Q: What does r2SCAN give for orthorhombic CaYIn$_{4}$ (Pmmm)?
A: The electrons per atom (filled shells, Y 4d) is 2.2, the band centre from the Fermi level (filled shells, Y 4d) is -1.95 eV, the electrons per atom (filled shells, In 5s) is 1.1, the band centre from the Fermi level (filled shells, In 5s) is -6.16 eV, the electrons per atom (filled shells, In 5p) is 2.3 and the band centre from the Fermi level (filled shells, In 5p) is -2.87 eV.

Task: estimate the r2SCAN result for orthorhombic Ba$_{3}$Al (Pnma).
Answer: plasma frequency 0.66 eV, rms Fermi velocity 1.63 ×10⁵ m/s, resistivity times mean free path 193 ×10⁻¹⁶ Ω m², lowest plasma frequency 0.60 eV, highest plasma frequency 0.76 eV and resistivity times mean free path along best axis 155 ×10⁻¹⁶ Ω m²

Q: What does r2SCAN+U+rVV10 give for rhombohedral K$_{3}$Na$_{3}$VBr$_{8}$ (R-3m)?
A: The energy above hull is 27 meV/atom and the density is 3.14 g/cm³.

Q: What does r2SCAN give for hexagonal HfBe$_{5}$ (P6/mmm)?
A: The reflectance (450 nm) is 46 %, the reflectance (550 nm) is 50 %, the reflectance (633 nm) is 51 % and the reflectance (650 nm) is 51 %.

Q: What does r2SCAN give for Y2MgSn9 (P4/mmm)?
A: The electrons per atom (filled shells, Y 4d) is 2.3, the band centre from the Fermi level (filled shells, Y 4d) is -2.85 eV, the electrons per atom (filled shells, Sn 5s) is 1.6, the band centre from the Fermi level (filled shells, Sn 5s) is -7.01 eV, the electrons per atom (filled shells, Sn 5p) is 2.6 and the band centre from the Fermi level (filled shells, Sn 5p) is -3.31 eV.

Task: estimate the r2SCAN result for Sc6SbS5 (C2/m).
Answer: mean Bader charge (Sc) 1.62 e, mean Bader charge (Sb) -1.60 e and mean Bader charge (S) -1.62 e

Task: estimate the r2SCAN result for tetragonal MnCo$_{4}$Ga$_{5}$ (P4/mmm).
Answer: plasma frequency 3.92 eV, rms Fermi velocity 4.46 ×10⁵ m/s, resistivity times mean free path 15.1 ×10⁻¹⁶ Ω m², lowest plasma frequency 2.37 eV, highest plasma frequency 4.50 eV and resistivity times mean free path along best axis 11.4 ×10⁻¹⁶ Ω m²

Q: What does r2SCAN give for tetragonal NbRu$_{2}$Au (P4/mmm)?
A: The permittivity at 633 nm (ε1) is 5.8 and the permittivity at 633 nm (ε2) is 52.

Task: estimate the r2SCAN result for Ba8IrAgAu2 (P2/m).
Answer: electrons per atom (filled shells, Au 5d) 9.9 and band centre from the Fermi level (filled shells, Au 5d) -4.85 eV

Task: estimate the r2SCAN result for orthorhombic Ca$_{6}$Cu$_{2}$Al (Immm).
Answer: mean Bader charge (Ca) 1.17 e, mean Bader charge (Cu) -1.75 e and mean Bader charge (Al) -2.64 e

Q: What does r2SCAN+rVV10 give for tetragonal SnS$_{2}$ (I-42d)?
A: The nearest neighbours (Sn–S) is 2.41 Å.

Task: estimate the r2SCAN result for monoclinic Y$_{6}$C$_{2}$ON$_{2}$ (C2/m).
Answer: mean Bader basin volume (Y) 15.2 Å³, mean Bader basin volume (C) 19.7 Å³, mean Bader basin volume (O) 14.8 Å³ and mean Bader basin volume (N) 17.2 Å³

Q: What does r2SCAN + SOC give for RbCoC4O4 (C2/c)?
A: The valence spin splitting is 0.00 meV, the valence spin splitting coefficient α is 0.00 eV Å, the conduction spin splitting is 0.00 meV and the conduction spin splitting coefficient α is 0.00 eV Å.

Task: estimate the r2SCAN result for LiYbW2O8 (P2/c).
Answer: distance to the next valence band of its spin 0.00 eV

Q: What does r2SCAN give for orthorhombic TiNb$_{4}$B$_{6}$ (Cmmm)?
A: The states at the Fermi level per eV per atom of its element (Ti 3d) is 0.39, the states at the Fermi level per eV per atom of its element (Nb 4d) is 0.37 and the states at the Fermi level per eV per atom of its element (B 2p) is 0.044.

Q: What does r2SCAN give for cubic Mg$_{17}$In$_{12}$ (I-43m)?
A: The field gradient Vzz (In) is 3.54 ×10²¹ V/m², the field gradient's asymmetry (In) is 0.22, the quadrupole coupling size (In) is 66.1 MHz and the highest NQR line (In) is 11.0 MHz.

Q: What does r2SCAN give for monoclinic Er$_{3}$CoSi$_{3}$ (C2/m)?
A: The nearest neighbours (Co–Si) is 2.34 Å, the nearest neighbours (Si–Si) is 2.49 Å and the nearest neighbours (Er–Si) is 2.84 Å.

Q: What does r2SCAN+rVV10 give for monoclinic Cs$_{3}$NdSm$_{2}$Te$_{6}$ (C2/m)?
A: The volume is 40 Å³/atom.

Q: What does r2SCAN give for tetragonal La$_{2}$Au$_{2}$In (P4/mbm)?
A: The colour CIELAB (L*) is 78, the colour CIELAB (a*) is 1, the colour CIELAB (b*) is 12 and the colour CIELAB (C*) is 12.

Q: What does r2SCAN give for orthorhombic Y$_{3}$Ru$_{2}$Ge$_{7}$ (Cmmm)?
A: The plasma frequency is 3.55 eV, the rms Fermi velocity is 5.16 ×10⁵ m/s, the resistivity times mean free path is 21.6 ×10⁻¹⁶ Ω m², the lowest plasma frequency is 2.08 eV, the highest plasma frequency is 4.37 eV and the resistivity times mean free path along best axis is 14.5 ×10⁻¹⁶ Ω m².

Task: estimate the r2SCAN result for hexagonal ZrNiAuAl (P-6m2).
Answer: permittivity at 633 nm (ε1) 15 and permittivity at 633 nm (ε2) 14

Task: estimate the r2SCAN result for YRhIn5 (P4/mmm).
Answer: states at the Fermi level 0.30 per eV per atom

Q: What does r2SCAN+U give for Ni$_{2}$CoO$_{2}$(BO$_{3}$) ludwigite?
A: The mean Bader basin volume (Ni) is 8.4 Å³, the mean Bader basin volume (Co) is 7.4 Å³, the mean Bader basin volume (B) is 1.5 Å³ and the mean Bader basin volume (O) is 10.9 Å³.

Q: What does r2SCAN+rVV10 give for orthorhombic CsTlAg$_{2}$Cl$_{4}$ (I222)?
A: The mean electron mass is 1.20 m_e.